[PET-OMat-S (machine-learned potential)] SrPtAs in P6₃/mmc, -3.6% uniaxial strain along [1-100]: average volume per atom = 24.0 Å^3/atom